According to GGA-PBEsol, O substituting for C in Hf3NbCN2 (I4mm) (1 in 5) has a substitutional energy of -2.51 eV.
At the r²SCAN level, a substitutional W impurity at the Hf site (13-fold site) in Hf₅Te₄ (I4/m, tetragonal) (1-in-15 replacement) shows a substitutional energy of 2.09 eV.
According to r²SCAN+D3(BJ)-ATM, O substituting for N (site 1 of 5) in TaW3MoN5 (P3m1) (1 in 20) has a substitutional energy of -0.07 eV.
According to GGA-PBEsol, Pb substituting for Al (site 4 of 6) in GaAl3As4 (R3m) (1 in 18) has a substitutional energy of 1.99 eV.
According to PET-OMAD-S (machine-learned potential), Mg substituting for Al (3-fold site) in BaSr4InAl5 (P-6m2) (1 in 20) has a substitutional energy of 0.54 eV.
At the r²SCAN level, a substitutional Ge impurity at the Ga site (next to 4 Sb) in ordered In₀.₅Ga₀.₅P₀.₂₅Sb₀.₇₅ (Amm2, orthorhombic) (1-in-8 replacement) shows a substitutional energy of 0.96 eV.
At the SevenNet-0 (machine-learned potential) level, a substitutional Al impurity at the vanadium site in CsCl-type RuV (1-in-16 replacement) shows a substitutional energy of -1.51 eV.
According to r²SCAN+D3(BJ), a substitutional As impurity at the Se site in ordered ZnSe₀.₂₅Te₀.₇₅ (P4̄3m, cubic) (1-in-4 replacement) (remark: doubtful) has a substitutional energy of 1.71 eV.
At the PBEsol+D3 level, a substitutional As impurity at the Sn site in SnMgCa (P4/nmm, tetragonal) (1-in-8 replacement) (remark: doubtful: it includes the strain energy of another functional's geometry) shows a substitutional energy of -0.49 eV.
According to SevenNet-0 (machine-learned potential), a substitutional Zr impurity at the Sc site in Sc₂Se (P6₃/mmc, hexagonal) (1-in-16 replacement) has a substitutional energy of -0.01 eV.
According to MS-B86bl, a substitutional S impurity at the Br site in AcHBrI (R3m, rhombohedral) (1-in-7 replacement) (remark: doubtful: it includes the strain energy of another functional's geometry) has a substitutional energy of 2.55 eV.
According to PET-MAD-S 1.6 (machine-learned potential), Se substituting for Sb (site 1 of 4) in In3AlAs2Sb2 (Cm) (1 in 8) has a substitutional energy of -0.78 eV.
At the GGA-PBEsol level, a substitutional Ag impurity at the Ti site in Cr3Si-type PtTi₃ (1-in-24 replacement) shows a substitutional energy of 0.90 eV.
According to GGA-PBEsol, a substitutional Sn impurity at the Se site in Ag₃NO₃Se (R3c, rhombohedral) (1-in-4 replacement) (remark: doubtful) has a substitutional energy of -0.29 eV.
According to GAM, a substitutional Hg impurity at the Zn site (site 4 of 4) in Zn₄Cd₂SSe₅ (Cm, monoclinic) (1-in-12 replacement) (remark: doubtful: it includes the strain energy of another functional's geometry) has a substitutional energy of 1.13 eV.
According to r²SCAN+SOC, Hf substituting for Ta (site 2 of 2) in ZrTiTa2Si8 (Pmm2) (1 in 8) (remark: doubtful: it includes the strain energy of another functional's geometry) has a substitutional energy of -0.87 eV.